First-principles data

| Crystal | Space group | Method | Result | experiment |
|---|---|---|---|---|
| Rb4CuSi2O7 | P-1 | r2SCAN+U | energy lowering from the most stable collinear to a spiral spin structure 0.0 meV per magnetic atom; angle away from parallel or antiparallel alignment for the spiral's nearest rotating spins 0.00 deg; spin-spiral twist rate q 0 ° per nm | - |
| zinc(II) sulfate | Pnma | r2SCAN meta-GGA | formation energy per atom -1.57 eV/atom | formation enthalpy -233.4 kcal/mol, or -1.687 eV/atom (291 K) |